Formula, Space group, System, Functional, Remark, Result
InCr₃O₄Cl₄, -, "sheet, biaxial in-plane strain ε = +0.75%", GGA-PBE, doubtful, ionization energy 5.83 eV
LuCu2InO4, P-3m1, -, GGA-PBE, doubtful, energy of formation -1.72 eV/atom
anatase-type tin(IV) oxide, I4₁/amd, -, PBEsol+D3, doubtful: it includes the strain energy of another functional's geometry, energy relative to the Fddd structure -530.7 meV/atom
WMoGeSi₃, P4mm, "biaxial ε_∥ = +1.2%, (001) plane", GGA-PBE, -, strain normal to the (001) plane -0.456 %
WMo3S12, Pm, -, rVV10, -, hole mass (harmonic mean over directions) 1.067 m_e
CdHfO3, C2/m, -, GGA-PBEsol, -, density 8.295 g/cm³; lattice constant b 3.255 Å; lattice constant c 7.248 Å; β of the conventional cell 106.7 °
La₂TiFeO₆, P4/mmm, -, PW91, -, net moment 0.13 μB/atom
dithallium oxide, -, "sheet, biaxial in-plane strain ε = -1.5%", HSE06@PBE, -, electron affinity 3.96 eV
In₃GaSe₂S₂, P3m1, "biaxial ε_∥ = +1.5%, (0001) plane", MACE-MPA-0+D3(BJ) (machine-learned potential), -, "energy relative to the unstrained cell 3.752 meV/atom; mean in-plane stress, positive in tension 1.437 GPa"
In3Al2P5, Imm2, -, GGA-PBEsol, without LO-TO splitting, top optical phonon 424 cm-1
HgZnSeTe, R3m, "biaxial ε_∥ = -3%, (101̄0) plane", GGA-PBEsol, without LO-TO splitting, top optical phonon 188 cm-1
Ho₂Ni₃Ga₉, Cmcm, -, GGA-PBE, -, energy of formation -0.49 eV/atom
HfSnSe2Te2, -, sheet, LDA, doubtful, work function 5.40 eV
ZrTi₃Si₃Ge, Pm, -, GGA-PBEsol, -, shortest distance from Zr to its first shell of neighbours 2.617 Å; longest distance from Zr to its first shell of neighbours 2.920 Å
PtCo₄Al₇, Pmmm, -, r²SCAN, doubtful: it includes the strain energy of another functional's geometry, energy of formation -0.36 eV/atom
B20 cobalt monosilicide, -, +1.5% shear deformation between [001] and [110], GFN1-xTB (tight binding), -, energy relative to the unstrained cell 0.545 meV/atom; shear stress 0.998 GPa